Computed values

1. α-In2Se3 monolayer, at -2% biaxial strain, relaxed from a polar start, fourfold metal below and sixfold above: DFT-PBEsol (remark: not checked against measurements; another form is lower than the polar one) lattice constant a 3.943 Å, distance between the top and bottom atomic planes 6.85 Å, height of the middle anion above the metals' mean 0.414 Å, P_2D (out of plane, positive upward) -11.11 pC/m, electrostatic potential jump across the slab, top minus bottom vacuum -1.255 V, mean in-plane 2D stress (positive if tensile) -2.06 N/m
2. germanium (100)-(2×1) with a single hydrogen on each dimer atom, etch step (*Ge)2(*GeH)GeH + H2O(g) → (*Ge)(*GeH)GeH(OH) + *GeH (H2O breaking the Ge-Ge back bond), 1.28 nm² cell: HSE06-D3(BJ)//r²SCAN+rVV10 (remark: not checked against measurements) pre-reaction adsorption energy, negative for a bound state -0.24 eV, reaction energy from the separated reactants to the product 0.84 eV
3. AlN(10-10), with one OH on each top Al and one H on each top N, after replacing 4.3 OH per nm² by F, 0.93 nm² cell: rev-vdW-DF2//r²SCAN+rVV10 (remark: the starting surface has a lower form) vacuum level shift relative to the unmodified surface, referenced to the electrostatic potential deep in the slab 0.97 eV
4. bare Si(001)-2×1, band of the Si-H stretch of SiH bonded to three Si (one mode per cell) at the reacting site after the step SiHCl3(g) → SiCl3* + H* (at the two atoms of one dimer (bare Si and bare Si)), 2.4 nm² cell: DFT-PBEsol (remark: the product may have lower forms) ν̃_harm 2097 cm^-1
5. wurtzite GaN with Ca on 12.5% of the cation sites and Ti on 12.5% of the cation sites, stress-free, one quasi-random Ga36Ca6Ti6N48 cell: r²SCAN+rVV10 mean atomic charge of Ga from Bader analysis 1.65 e, mean atomic charge of Ti from Bader analysis 2.03 e, mean atomic charge of Ca from Bader analysis 1.45 e, mean atomic charge of N from Bader analysis -1.67 e
6. ZB Ga0.75Sc0.25N containing 8.33% yttrium (cation basis), stress-free, one quasi-random Ga32Sc12Y4N48 cell: HSE06 on r²SCAN+rVV10 geometries (remark: not checked against measurements) highest occupied level relative to that of the wurtzite phase, aligned at the anions -0.15 eV, shift of the conduction band minimum from its wurtzite-phase value, referenced to the anions -0.20 eV
7. polar orthorhombic (Pca21) ZrO2 with Al on 6.25% of the cation sites and compensating vacancies on 1.56% of the O sites, (001) film at -2% biaxial strain, one quasi-random Zr30Al2O63 cell, uniform polarization reversal through the tetragonal structure: r²SCAN+rVV10 volume per cation at the transition state 32.75 Å³, calculated Eg (at the transition state) 4.0 eV
8. a single Mo adatom on two layers of pseudomorphic Cu on Rh(111): DFT-PBEsol (remark: not checked against measurements; the adatom is metastable, as it's lower once it enters or rearranges the surface; functionals disagree on its spin; the added element's arrangement is assumed) adatom–substrate atom exchange barrier 0.291 eV
9. (10-14) twin boundary of TaN in its WC-type structure: RPBE (remark: not checked against measurements; a lower structure may exist) interfacial work of separation 3.63 J/m2
10. InGaZnO4 (amorphous), O atom (bonded to 1 In, 1 Ga and 2 Zn; 3.96 Å from the defect) at interstitial H (charge +1; as a hydroxyl; nearest metals Zn at 2.3 Å, Ga at 2.4 Å, Zn at 2.8 Å, In at 3.0 Å and Ga at 3.1 Å): HSE06 on r²SCAN geometries (remark: such values missed their lab check; a learned potential made the glass; the structure isn't a minimum in HSE06; includes a lasting rearrangement of the glass) C_Q (e²qQ/h) of ¹⁷O -3.75 MHz
11. fcc Cu Σ13 (431)[-111] symmetric tilt grain boundary containing Al, substituting for Cu 1.6 Å from the boundary plane, one solute atom per 0.98 nm²: DFT-r2SCAN (remark: this method missed its lab check) E_seg relative to a substitutional site in bulk Cu (negative if bound) -0.08 eV
12. reaction H2NCH2CH2NH2(g) → 2 CH2NH2(g), parent molecule: ethylenediamine: r²SCAN-D4//ωB97X-D3(BJ) (remark: not checked against measurements) bond cleavage energy at 0 K 2.81 eV